Computed values

compound; symmetry; system; theory; remark; result
In3Ga3AsSb5; No. 156; neutral indium antisite on the gallium site (In_{Ga}) (site 3 of 3), 36-atom cell; B1WC; doubtful; "computed widest gap near the Fermi level 0.248 eV; computed gap between filled and empty levels 0.248 eV"
Sc2AlNbO7; No. 8; -; SevenNet-l3i5 (machine-learned potential); without LO-TO splitting; highest zone-center phonon frequency 951 cm-1
ScPd; Cmcm; (010) surface, 9.8 Å film; r2SCAN+D3(BJ)-ATM; -; work function 3.44 eV
NaLiZnTe2; P3m1; -; PBEsol; -; elastic Debye temperature 201.1 K